First-principles data

We ran DFT (r2SCAN) on an Y contact on AlP(110) and found that its interfacial energy σ is -2.38 J m⁻².
We ran r²SCAN+rVV10 on Fm3̄m TaN(100) with a R3̄m Sb(0001) overlayer and found that its interfacial work of separation is 0.891 J m⁻², its d_min (film–substrate) is 2.84 Å and its ΔΦ (film relative to the substrate) is 1.13 eV.
When C2/m Lu₂Si₂O₇(110) with a P6₃/mmc Mg(0001) overlayer, coincidence cell 2 is calculated with r²SCAN+rVV10 (remark: this method failed a lab check: work of separation), the interfacial work of separation is 0.722 J m⁻².
We ran r²SCAN+rVV10 on Ia-3 In2O3(100) on Fm-3m PbSe(100) and found that its interfacial work of separation is 0.950 J m⁻², its d_min (film–substrate) is 2.18 Å and its interfacial dipole is 0.671 eV.
We ran r²SCAN+rVV10 on R3̄m Pt₃Te₄(0001) with an I4/mcm TiSb₂(112) overlayer and found that its interfacial work of separation is 0.724 J m⁻², its d_min (film–substrate) is 2.85 Å and its ΔΦ (film relative to the substrate) is -0.263 eV.
We ran r²SCAN+rVV10 on F4̄3m InP(111)A with a P3̄m1 BaMg₂Bi₂(0001) overlayer, coincidence cell 2 and found that its interfacial work of separation is 1.04 J m⁻², its d_min (film–substrate) is 2.63 Å and its interfacial dipole is -0.479 eV.
When Ia3̄ Lu₂O₃(110) with a Fm3̄m Pd(100) overlayer, coincidence cell 2 is calculated with r²SCAN+rVV10, the d_min (film–substrate) is 2.13 Å and the interfacial dipole is 1.93 eV.
We ran r²SCAN+rVV10 on P4/mmm TaRu(101) with a P4₂/mnm MoO₂(100) overlayer and found that its interfacial work of separation is 2.62 J m⁻², its d_min (film–substrate) is 1.89 Å and its ΔΦ (film relative to the substrate) is 0.826 eV.